DFT results

## orthorhombic Mg2STe3Zn2 (Pmm2, no. 25), +3% uniaxial strain along [100], other dimensions held
hybrid DFT (HSE06) results
calculated bandgap energy: 2.08 eV

## rhombohedral CuGaLaNi (R3m, no. 160), +3% uniaxial strain along [1-100], other dimensions held
hybrid DFT (HSE06) results
calculated bandgap energy: 0.00 eV

## orthorhombic MgPt2Ti2 (Immm, no. 71)
PBEsol+SOC results
calculated bandgap energy: 0.00 eV

## orthorhombic As2BaCu (Cmcm, no. 63), -1.5% biaxial strain in the (001) plane
DFT-PBEsol results
calculated bandgap energy: 0.00 eV

## tetragonal CdTe (P42/mnm, no. 136)
r2SCANh results
calculated bandgap energy: 1.82 eV
measured: CdTe (F-43m): band gap = 1.56 eV (0 K)

## L12 NbZn3
rVV10 results
calculated bandgap energy: 0.00 eV

## cubic Ba2O6RuTl (Fm-3m, no. 225), on the lattice of Ba2RuAlO6
DFT (r2SCAN) results
calculated bandgap energy: 1.15 eV

## tetragonal As2BiGa4P (I-4, no. 82), +1.6% biaxial strain in the (110) plane, other dimensions held
hybrid DFT (HSE06) results
calculated bandgap energy: 0.40 eV

## Ra4AsP3H4 (R3m)
DD-PBE0 results
calculated bandgap energy: 1.90 eV

## monoclinic Bi3Ge2Mg2P (C2, no. 5), +2.25% shear strain between [001] and [010]
hybrid DFT (HSE06) results
remark: doubtful: the gap is so narrow that the bands may be crossed or inverted
calculated bandgap energy: 0.13 eV

## tetragonal Ag2GaRh (P4/mmm, no. 123)
hybrid DFT (HSE06) results
calculated bandgap energy: 0.00 eV

## orthorhombic As4B4GaSb (Imm2, no. 44)
r2SCAN+SOC results
calculated bandgap energy: 0.32 eV

## tetragonal GaLi2Te4Tl (I-4, no. 82), +2% uniaxial strain along [001]
DFT-PBEsol results
remark: doubtful: two programs disagree under PBEsol
calculated bandgap energy: 0.98 eV

## monoclinic S6Se2Sn3Zr (C2/m, no. 12)
hybrid DFT (HSE06) results
calculated bandgap energy: 1.14 eV

## monoclinic Cu2MgSeSiTe3 (Cm, no. 8)
hybrid DFT (HSE06) results
calculated bandgap energy: 1.65 eV

## stannite Cu2GeHgS4, -0.75% uniaxial strain along [110]
hybrid DFT (HSE06) results
calculated bandgap energy: 1.22 eV
measured: unstrained Cu2GeHgS4 (high-temperature orthorhombic, Pmn21): band gap = 1.6 eV

## orthorhombic HfNbTa (Imma, no. 74)
hybrid DFT (HSE06) results
calculated bandgap energy: 0.00 eV

## tetragonal ordered Ga0.2Al0.8N (I4/m, no. 87)
rSCAN results
calculated bandgap energy: 4.05 eV

## orthorhombic IrN2Pb2Rh (Pmmm, no. 47)
HISS results
calculated bandgap energy: 0.00 eV

## cubic FO4Rb3S (P-43m, no. 215)
DSH results
calculated bandgap energy: 9.52 eV

## orthorhombic BaO2Zn (Cmcm, no. 63)
DFT-PBEsol results
calculated bandgap energy: 2.24 eV

## monoclinic N3Na
DFT-PBEsol results
calculated bandgap energy: 3.91 eV

## trigonal AlB2P3 (P3m1, no. 156), at 4 GPa
GW (G0W0@r2SCAN) results
calculated bandgap energy: 0.93 eV

## hcp Ti, +2.4% biaxial strain in the (10-10) plane, other dimensions held
HISS results
calculated bandgap energy: 0.00 eV
measured: unstrained Ti (P63/mmc): band gap = 0 eV (a metal, no gap)